Within DFT-PBE, hexagonal SrHgSn [P63mc, #186] is found to have a net spin moment of 0.0 μ_B/atom.